| crystal | space group | system | method | remark | result |
|---|---|---|---|---|---|
| breaking of the silicon-silicon bond in SiH2(SiH3)-SiH3 (a molecular model of silicon) by the F⁻ ion in water | - | 1 further explicit water, etchant at 1 mol/L, associative path | ωB97M-V/SMD//B3LYP-D4 | this method missed its lab check; rough, as its top isn't a saddle; with so few waters the separated reactants lie too high, so the etchant seems too reactive | ΔG‡ at 25 °C (maximum rise in G from the reactants or any prior minimum) 57.0 kJ mol⁻¹; log10 of the Eyring rate constant per bond (s⁻¹) at 25 °C and 1 M etchant 2.8; per-bond log_10(k_TST/L mol⁻¹ s⁻¹) at 25 °C in the dilute limit 2.8 |
| Al | Fm-3m | in uniaxial strain normal to (110), lateral lattice held | PBEsol | past the first instability in r2SCAN | true stress in tension at 54% strain 11.8 GPa; true stress in tension at 57% strain 11.8 GPa; true stress in tension at 60% strain 11.8 GPa; true stress in tension at 63% strain 11.7 GPa; true stress in tension at 66% strain 11.6 GPa; true stress in tension at 69% strain 11.5 GPa |
| α-beryllium oxide | - | B on the Be site (BBe), q = -1, B displaced from the lattice site after relaxation | HSE06 | - | B–O distance (4th nearest O among the neighbors of B and of its original site) 2.66 Å; B–O bond-stretching force constant (4th closest O atom among the neighbours of B and of its original site) -1.0 eV/Å² |
| one Ru adatom on Ru(0001) with substitutional Cu at x = 0.25 in the first atomic layer | - | - | RPBE | the same calculation in r2SCAN+rVV10 missed its lab check on metal adatoms; the added element's arrangement is assumed | adatom adsorption energy, E_ads = E(slab+atom) − E(slab) − E(atom) -5.079 eV |
| low-density non-crystalline InGaZnO4 (mass density 5.53 g/cm³) | - | In atom (bonded to 6 O; 2.69 Å from the defect) at interstitial H (charge +1; as a hydroxyl; nearest metals Zn at 2.4 Å, Zn at 2.4 Å, Zn at 2.4 Å, Ga at 2.4 Å and In at 2.7 Å) | r2SCAN | such values missed their lab check, which had only other elements; a learned potential made the glass | ¹¹⁵In NMR quadrupolar coupling parameter C_Q 224 MHz; EFG asymmetry parameter η 0.56 |
| Ge(100)-(2×1), with one H on each dimer atom | - | band of the bend of GeH bonded to three Ge (6 modes per cell) at the reacting site before the step Ge-H* + MoO2Cl2 → Ge-MoO2Cl* + HCl, 1.3 nm² cell | rev-vdW-DF2 | not checked against measurements | IR band intensity per simulation cell (electric field along the surface normal) 0.6 km/mol |
| alpha-cristobalite SiO2 (101) surface, single silanol coverage 4.9 /nm² | - | reaction O-SiMe2(NMe2)* + H → O-SiMe(NMe2)(CH2)* + H2 (hydrogen abstraction by a radical; following O-H* + SiMe2(NMe2)2 → O-SiMe2(NMe2)* + HNMe2; the grafted Si is bonded to one O of the surface), lateral cell area of 1.63 nm² | r2SCAN+rVV10 | - | Bader charge of reacting C (TS) -0.83 e |
| (OH + H)/GaN(10-10) (1 OH per top Ga site, 1 H per top N site) | - | etch step *Ga + *NH2 + HF(g) → *Ga-F + NH3(g) (HF turning NH2 into NH3; once the site has reacted with 1 HF), 0.99 nm² slab model | r2SCAN+rVV10 | - | outward surface dipole change per cell from before to after the step, with any gas-phase product removed -0.03 e Å |
| fluorinated anatase TiO2(001), with 4.7 terminal F per nm² | - | surface O atom (bonded to 3 Ti; 1.9 Å below the surface's top heavy atom; one of 9 alike) | r2SCAN on r2SCAN+rVV10 geometries | the real surface's full reconstruction is left out | net Bader charge of the oxygen atom in the ground state -1.19 e; Bader charge on core-ionised O, counting the hole's positive charge -0.76 e; max–min spread in initial-state O 1s chemical shifts among like atoms 0.15 eV |
| HCl on clean GaAs(110) | - | coverage 0.74 per nm², reacted: split into Cl (on Ga) and H (on As), 1 Cl-H bond opened | rev-vdW-DF2//r2SCAN+rVV10 | the same calculation in r2SCAN+rVV10 missed its lab check; other products may be lower | E_ads for reactive adsorption from the gas phase (negative if exothermic) -0.93 eV |
| Li interstitial in hydrogenated amorphous silicon carbonitride (a-SiCN:H, 39 at.% H) | - | charge state q = +1, electron chemical potential at midgap, average over the cells' most stable sites | DD-PBE0 on r2SCAN geometries | not checked against measurements; the glass is a bond-switching model; the glass settled further in some cells | solution energy referenced to the isolated Li atom -2.26 eV |
| gas-phase formation of SiH2IN(CH3)2 and AlHI2 from SiH3N(CH3)2 and AlI3 via ligand exchange | - | - | transition-state theory with Eckart tunneling on PW6B95-D3(BJ)//ωB97X-D3(BJ) | not checked against measurements; the pair may be trapped as a complex | log₁₀ of the rate coefficient in cm³ molecule⁻¹ s⁻¹ at 100 °C in the high-pressure limit -18.3; log₁₀ of the rate coefficient in cm³ molecule⁻¹ s⁻¹ at 200 °C in the high-pressure limit -17.7; log₁₀ of the rate coefficient in cm³ molecule⁻¹ s⁻¹ at 300 °C in the high-pressure limit -17.4; log₁₀ of the rate coefficient in cm³ molecule⁻¹ s⁻¹ at 400 °C in the high-pressure limit -17.1 |
| splitting of [B(OH)3-OH]⁻ at its B-O bond by HF with water as the solvent | - | 3 additional explicit water molecules, 1 M etchant, dissociative pathway | LC-ωPBE-D3(BJ)/SMD//B3LYP-D4 | this method missed its lab check | ΔG‡ at 25 °C (maximum rise in G from the reactants or any prior minimum) 29.1 kJ mol⁻¹; log10 of the Eyring rate constant per bond (s⁻¹) at 25 °C and 1 M etchant 7.7 |
| Sr-doped rocksalt ZnO with 4.17% of the cation sites substituted | - | no applied stress, one SQS realization with cell contents Zn46Sr2O48 | r2SCAN+rVV10 | the same calculation in HSE06 missed its lab check | theoretical bandgap (counting any defect levels) 1.6 eV |
| reaction CoCp(CO)2* → Co(CO)2* + (Cp)* on Co/Si-terminated CoSi2(110) | - | - | rev-vdW-DF2 | it probably has a faster way to split | cobalt-carbon distance in the activated complex (bond being broken) 2.85 Å; magnitude of the imaginary vibrational wavenumber at the saddle point, slab kept rigid 59 1/cm; Q_ads^TS (Bader, net) -0.78 e; change in forward activation energy on including zero-point energy -0.03 eV |
| second transition state in the aqueous cleavage of the Si-O bond of Si(OH)2-O in the ring Si(OH)2O(SiH2O) (a cluster model of strained SiO2) by HF | - | 3 further explicit waters, etchant at 1 mol/L, associative path; at this point: Si-O breaks and H transfer | B3LYP-D4/C-PCM | - | silicon–oxygen separation along the bond to the leaving group 2.014 Å; magnitude of the unstable-mode frequency 347 1/cm |